Calculated properties

| compound | space group | case | functional | remark | result |
|---|---|---|---|---|---|
| cubic GaY₃O | Pm-3m | - | PBEsol | - | density of states within about 0.2 eV of the Fermi energy 0.519 states/eV per atom; VRH shear modulus G 54.54 GPa; isotropic Young's modulus in the Voigt–Reuss–Hill (VRH) scheme 136.9 GPa; elastic stiffness c11 178.7 GPa; elastic stiffness c12 50.55 GPa; elastic stiffness c44 48.97 GPa |
| Ba2CeSnO6 | Fm-3m | - | PBEsol+SOC | - | hole effective mass mh* harmonically averaged over directions 1.496 m₀ |
| trigonal Al₂InN₂Sb | P3m1 | - | N12-SX | - | computed E_gap 0.0 eV |
| ilmenite-type ZnGeO3 | R-3 | - | HSE06 | - | computed direct gap Eg,dir 4.551 eV; median energy of optical transitions 12.17 eV |
| CsMnVCl6 | P312 | - | v2-sregTM | - | density of states within about 0.2 eV of the Fermi energy 0.639 states/eV per atom; spin polarization near EF 100 %; largest on-site spin moment 4.380 μB |
| monoclinic CuTa | P2₁/m | - | PET-OMat-S (machine-learned potential) | - | minimum optical phonon frequency ω_min at the Γ point (imaginary modes negative) 80.47 cm⁻¹ |
| triclinic HgAg₂SiSeTe₃ | P1 | - | MACE-MPA-0 (machine-learned potential) | - | VRH shear modulus G 7.10 GPa; isotropic Young's modulus in the Voigt–Reuss–Hill (VRH) scheme 18.83 GPa; highest Γ-point phonon frequency of the simulation cell 347.2 cm⁻¹; energy relative to the Cm ordering with 67% unlike pairs 72.33 meV per atom; Poisson's ratio (Voigt–Reuss–Hill average) 0.326; aggregate compressional wave velocity VP 2.156 km/s |
| tetragonal InLaCa₂Si | I4mm | -0.5% biaxial strain in the (001) plane | PBEsol | - | volume 28 Å³/atom |
| hexagonal Ni₂Au₃Ca | P6/mmm | on the lattice of BaAu3Ni2 | PBEsol+SOC | - | net magnetization 0.1 μ_B/atom |
| monoclinic ZrCu₂O₃ | P2₁/m | - | rVV10 | doubtful | hole effective mass mh* harmonically averaged over directions 3.555 m₀ |
| triclinic TeSe₃O | P1 | - | HSE06 | - | electron band mass 0.87 m₀ |
| Ru2Ir4CoCu | C222 | - | HSE06 | - | computed E_gap 0.0 eV |
| monoclinic Fe₂RhIr₅Zr₈ | Cm | - | PET-OMat-S (machine-learned potential) | - | VRH shear modulus G 40.14 GPa; isotropic Young's modulus in the Voigt–Reuss–Hill (VRH) scheme 110.5 GPa; Poisson's ratio (Voigt–Reuss–Hill average) 0.377; aggregate compressional wave velocity VP 4.301 km/s; transverse elastic wave velocity in the polycrystal 1.913 km/s; θD from the mean sound velocity 245.1 K |
| tetragonal Ag₄Mg₂Eu | I4/mmm | - | BEEF-vdW | - | reflectance R at λ = 589 nm 74.42 %; real part of the complex refractive index at 589 nm 1.222; optical constant k at λ = 589 nm 3.764; real part of the complex refractive index at 193 nm 0.866; optical constant k at λ = 193 nm 1.361 |
| rhombohedral Hf₄Y₃LaO₁₄ | R-3m | -0.5% biaxial strain in the (0001) plane | HSE06 | - | (0001) out-of-plane strain 0.368 % |
| cubic Ga₆K | Pm-3m | - | HSE06 | - | compression modulus 34 GPa |